Calculated properties

| compound | system | functional | remark | result |
|---|---|---|---|---|
| amorphous indium gallium oxide with an atomic In:Ga ratio of 1:2 | Ga atom (bonded to 4 O at 1.81 to 1.91 Å) (the higher in coupling of 2 such), quenched structure 4, no defects | DFT-r2SCAN | such values missed their lab check; a learned potential made the glass | ⁷¹Ga QCC (C_Q) 18.7 MHz; ηQ 0.78 |
| amorphous Ga-Zn oxide (Ga:Zn = 2:1) | Ga atom (bonded to 4 O at 1.83 to 1.94 Å), defect-free, quenched sample 3 | HSE06 on r2SCAN geometries | such values missed their lab check; a learned potential made the glass | ⁷¹Ga QCC (C_Q) 21.7 MHz |